Computed values

compound  space group  system  method  remark  isotropic ⁶⁹Ga hyperfine coupling a [MHz]  axial ⁶⁹Ga hyperfine coupling b (A∥ = a + 2b) [MHz]
beta-gallium(III) oxide  No. 12  nitrogen substituting for oxygen, charge +2, spin 1/2, on the O site with 3 Ga at a mean 1.91 Å, about C1 symmetry, nucleus: Ga with 5 O at 1.90 to 2.00 Å, 2.98 Å from the atom with the most spin  DD-PBE0 on HSE06 geometries  the isotropic part lacks core polarization  -11.6  1.41
hexagonal gallium nitride  -  interstitial hydrogen, charge 0, spin 1/2, about C3v symmetry, nucleus: Ga with 4 N at 1.95 Å, 3.97 Å from the atom with the most spin, mean of 3 alike  r²SCAN on HSE06 geometries  this charge is never the stable one; rough, as it's sensitive to the k-mesh; the isotropic part lacks core polarization; in a test radical the isotropic part was over 25% off the all-electron value  7.60  1.09
IGZO  No. 10  defect pair of antisite zinc on the gallium sublattice and tin substituting for indium, Ga and Zn ordered in rows, charge +1, spin 1/2, on the In site with 6 O at a mean 2.19 Å, about Cs symmetry, nucleus: Ga with 5 O at 1.89 to 2.00 Å, 1.94 Å from the atom with the most spin  HSE06 hybrid DFT  the isotropic part lacks core polarization  -68.7  1.11